PET-MAD-S 1.6 (machine-learned potential) run on BaHgAsH (P4/nmm, No. 129) finished: volume = 23.2 Å³ per atom
hybrid DFT (HSE06) run on Mg₂ZrO₄ (C2/m, No. 12) finished: computed smallest direct gap = 5.580 eV